Ga dangling bond with three N back-bonds plus an added S atom near the interface between SiO2 and the polar faces of GaN, 0.7 Å into the GaN from its (0001) gallium-face interface with SiO2 (interface 1)
functional: HISS
remark: one site in one model; the site was built around H, so may be tight; a lower structure may be missing; the passivant also bonds to other atoms; not checked against measurements
S binding energy at fixed charge state q = +1 (free-atom reference, positive = bound): 2.59 eV
S binding energy at fixed charge state q = 0 (free-atom reference, positive = bound): 3.48 eV
S binding energy at fixed charge state q = -1 (free-atom reference, positive = bound): 5.72 eV
binding energy with respect to free atomic sulfur for a mid-gap Fermi level in GaN (positive means favourable): 2.59 eV
S binding energy Eb (free-atom reference, positive if bound, EF at the GaN CBM): 5.36 eV

Si dangling bond (backed by three O) with added S near the interface of SiO2 on Si0.75Ge0.25(001) strained to Si, 3.6 Å into the a-SiO2 from interface 2
functional: r²SCAN
remark: one site in one model; a lower electronic state wasn't relaxed; the site was built around H, so may be tight; a lower structure may be missing; not checked against measurements
S binding energy at fixed charge state q = -1 (free-atom reference, positive = bound): 5.41 eV